DFT results

DFT (r2SCAN) run on Al- or Ga-site In at the AlAs-on-GaAs(001) interface, 1.56×10¹⁴ per cm² finished: E(Ga site, bulk GaAs) − E(main interface site) = 0.05 eV, energy with respect to the principal interfacial site when replacing Ga in the eighth atomic plane of GaAs = 0.05 eV, impurity energy on the Ga sublattice in the fourth atomic plane of GaAs, referenced to the principal interfacial site = 0.06 eV, E_rel (Ga site, GaAs atomic layer 2, main interface site = 0) = 0.02 eV, energy on the Al site in the first atomic layer of AlAs relative to the main interface site = 0.00 eV, E(Al site, bulk AlAs) − E(main interface site) = -0.01 eV
DFT (r2SCAN) run on H as an interstitial at the interface of GaAs on Ge(110), 1.46×10¹⁴ per cm² (remark: another sort of site lies lower) finished: ΔE (interstitial in Ge bulk minus main interface site) = 0.13 eV, energy change on moving from the main interface site to an interstitial site in the interface = 0.00 eV
DFT (r2SCAN) run on Be in place of Ge or Si at the interface of Si0.75Ge0.25 on Si(001), 1.69×10¹⁴ per cm² (remark: the alloy is an ordered stand-in) finished: energy with respect to the main interfacial site when replacing Si in the silicon interior = 0.29 eV, energy change on moving the solute from the main interface site to a substitutional site in the 6th Si atomic layer = 0.28 eV, energy change on moving the impurity from the main interface site to a substitutional site in the third atomic layer of Si = 0.25 eV, relative energy when substituting for Si in the first Si atomic layer (main interface site = 0) = 0.20 eV, energy on the Si site in the first atomic layer of Si0.75Ge0.25 relative to the main interface site = 0.07 eV, E_rel (Ge site, Si0.75Ge0.25 atomic layer 2, main interface site = 0) = 0.08 eV
DFT (r2SCAN) run on Zn substituting for Ge at the interface between GaAs and the Ge(001) substrate, 1.55×10¹⁴ per cm² finished: energy with respect to the main interfacial site when replacing Ge in the germanium interior = 0.57 eV, energy at the substitutional site in the seventh Ge atomic layer relative to the main interface site = 0.59 eV, energy change on moving the impurity from the main interface site to a substitutional site in the third atomic layer of Ge = 0.75 eV, energy for Ge-site substitution in the second atomic layer of Ge with respect to the main interfacial site = 0.62 eV, relative energy when substituting for Ge in the first Ge atomic layer (main interface site = 0) = 0.00 eV
DFT (r2SCAN) run on Co_Mo substitutional defect at the interface between MoSi2(110) and Si(111), 1.95×10¹⁴ per cm² (remark: the contact is strongly strained; an idealized interface; this method failed its lab check) finished: ΔE (interstitial in Si bulk minus main interface site) = 2.23 eV, E_rel (Mo site, MoSi2 atomic layer 2, main interface site = 0) = 0.00 eV, E(Mo site, bulk MoSi2) − E(main interface site) = 1.20 eV
DFT (r2SCAN) run on substitutional P on Ge or Si sites at the Ge/Si0.25Ge0.75(001) interface, 1.59×10¹⁴ per cm² (remark: the alloy is an ordered stand-in) finished: energy on the Ge site in the first atomic layer of Si0.25Ge0.75 relative to the main interface site = 0.03 eV, energy with respect to the main interfacial site when replacing Ge in the germanium interior = 0.09 eV
hybrid DFT (HSE06) run on Sn in place of Si at the interface of MoSi2(001) on Si(110), 1.59×10¹⁴ per cm² (remark: the contact is strongly strained; an idealized interface; the same calculation in r2SCAN failed its lab check) finished: energy with respect to the main interfacial site when replacing Si in the silicon interior = 0.59 eV, energy for Si-site substitution in the second atomic layer of Si with respect to the main interfacial site = 0.42 eV, relative energy when substituting for Si in the first Si atomic layer (main interface site = 0) = 0.00 eV, E(Si site, bulk MoSi2) − E(main interface site) = 1.85 eV
DFT (r2SCAN) run on As substituting for Si at the interface between GaP and the Si(001) substrate, 1.69×10¹⁴ per cm² finished: energy with respect to the main interfacial site when replacing Si in the silicon interior = 0.11 eV, energy at the substitutional site in the seventh Si atomic layer relative to the main interface site = 0.11 eV, energy change on moving the impurity from the main interface site to a substitutional site in the third atomic layer of Si = 0.20 eV, energy for Si-site substitution in the second atomic layer of Si with respect to the main interfacial site = 0.00 eV, relative energy when substituting for Si in the first Si atomic layer (main interface site = 0) = 0.80 eV